{"formula": "Fe6GaGe (iron gallium germanide)", "sg": "P-6m2", "case": "neutral Ge on the Fe site (site 2 of 2), supercell size: 24 atoms, reference: pure elements", "xc": "DFT-HSE06", "remark": "doubtful: it includes the strain energy of another functional's geometry", "E_f [eV]": 0.61}
{"formula": "CoAu5 intermetallic", "sg": "P4/mmm", "xc": "DFT-PBEsol", "magnetic moment per atom [Bohr magnetons per atom]": 0.29}
{"formula": "ZrPd7As2 (zirconium palladium arsenide)", "sg": "I4/mmm", "case": "Ta dopant on a Zr site, sublattice concentration 1/5", "xc": "MACE-MPA-0 (machine-learned potential)", "substitution energy [eV]": 1.51}
{"formula": "SrP2 (strontium phosphide)", "sg": "P21/c", "case": "Te dopant on a P site (site 2 of 3), sublattice concentration 1/24", "xc": "r²SCAN+D3(BJ)", "substitution energy [eV]": 0.86}
{"formula": "Zr10Mo10B2C13", "sg": "P1", "case": "pair in the middle configuration", "xc": "DFT-r2SCAN", "remark": "doubtful: the cells may differ in a second way, such as a distortion that only some of them made, so their differences needn't come from the stated change", "defect–defect interaction energy (negative if attractive) [eV]": 0.304}
{"formula": "copper(I) tetracyanoborate", "sg": "P-43m", "case": "W dopant on a Cu site, sublattice concentration 1/4", "xc": "DFT-HSE06", "remark": "doubtful", "computed width of the largest electronic gap close to EF [eV]": 1.265}
{"formula": "In3Ga3P4Sb2", "sg": "Pmm2", "case": "S substituting for P (site 4 of 4), 1 in 8", "xc": "DFT-r2SCAN", "cell parameter a [angstrom]": 4.183, "cell length b [angstrom]": 4.228, "cell length c [angstrom]": 17.63, "⟨dNN⟩ (dopant site, 4-fold coordination) [angstrom]": 2.567, "ΔV/V (per-atom volumes) [%]": 1.140}
{"formula": "Li3YAs2 (lithium yttrium arsenide)", "sg": "P-3m1", "case": "(10-10) face, 10.9-Å-thick slab", "xc": "vdW-DF3-opt2", "electron affinity χ [eV]": 3.86}
{"formula": "Ca2Au2PSb", "sg": "P3m1", "case": "Bi substituting for Sb, 1 in 9", "xc": "DFT-r2SCAN", "substitution energy [eV]": 0.77}
{"formula": "Na2CdSnCl6 (sodium cadmium tin chloride)", "sg": "R3", "xc": "DFT-HSE06", "computed width of the largest electronic gap close to EF [eV]": 3.734, "computed ε(lowest unoccupied) − ε(highest occupied) [eV]": 3.734}
{"formula": "RbGeF2Cl", "sg": "P21/m", "xc": "SG4", "remark": "doubtful: it includes the strain energy of another functional's geometry", "formation enthalpy [eV/atom]": -2.02}
{"formula": "D024 TiPt3", "sg": "P63/mmc", "case": "Ag dopant on a Ti site (site 1 of 2), sublattice concentration 1/8", "xc": "HISS", "D(E) averaged from about 0.4 eV below to about 0.4 eV above EF [states/eV per atom]": 0.384}
{"formula": "CdZn4S5 (cadmium zinc sulfide)", "sg": "Imm2", "xc": "Stillinger-Weber (force field)", "atomic volume [Å^3/atom]": 20.7}
{"formula": "CaAg4P2 (calcium silver phosphide)", "sg": "P42/mnm", "xc": "optB88-vdW", "remark": "doubtful: it includes the strain energy of another functional's geometry", "formation enthalpy [eV/atom]": -0.31}
{"formula": "boron monoselenide", "case": "neutral B vacancy in a sheet, 36 atoms per supercell", "xc": "DFT-r2SCAN", "distance between the outermost atomic planes [angstrom]": 3.779, "maximum host-atom displacement [angstrom]": 1.629}
{"formula": "Rb2Zn2OS2", "sg": "C2/m", "case": "neutral S vacancy, supercell size: 28 atoms, reference: pure elements", "xc": "MACE-MPA-0 (machine-learned potential)", "E_f [eV]": 3.43}
{"formula": "RhPd4Ni4", "case": "(100) film, about 8 Å thick (on the ordered crystal's own axes), with Co for the outermost Ni", "xc": "DFT-HSE06", "magnetic moment per atom [Bohr magnetons per atom]": 0.99}
{"formula": "BaPd6Sb4 (barium palladium antimonide)", "sg": "P-6m2", "xc": "DFT (LDA)", "D(E) averaged from about 0.4 eV below to about 0.4 eV above EF [states/eV per atom]": 0.500}
{"formula": "Ta4CoAl intermetallic", "sg": "P4/mcc", "case": "neutral Co on the Al site, 24 atoms per supercell", "xc": "DFT-PBEsol", "D(E) averaged from about 0.4 eV below to about 0.4 eV above EF [states/eV per atom]": 0.935}
{"formula": "Hf2PtSe4Te2", "case": "neutral Te vacancy (next to 3 Hf) in a sheet, 27 atoms per supercell", "xc": "DFT-r2SCAN", "remark": "doubtful", "electron affinity χ [eV]": 4.77}
{"formula": "Nb3Te2 (niobium telluride)", "sg": "I4/mmm", "case": "neutral Nb vacancy (9-fold site), 25 atoms per supercell", "xc": "vdW-DF3-opt1", "D(E) averaged from about 0.4 eV below to about 0.4 eV above EF [states/eV per atom]": 0.642}
{"formula": "PdAu2Al6 intermetallic", "sg": "Immm", "case": "(001) face, 12.6-Å-thick slab", "xc": "MS0", "remark": "doubtful: it includes the strain energy of another functional's geometry", "surface energy σ [J m⁻²]": 1.35}
{"formula": "Fe3Ni2 intermetallic", "sg": "Pmna", "case": "(100) face, 8.0-Å-thick slab", "xc": "DFT-PBEsol", "work function φ [eV]": 4.93}
{"formula": "Zr3AlS (zirconium aluminum sulfide)", "sg": "Cmcm", "case": "Pb dopant on a Zr site (15-fold site), sublattice concentration 1/18", "xc": "DFT-PBEsol", "D(E) averaged from about 0.4 eV below to about 0.4 eV above EF [states/eV per atom]": 0.631}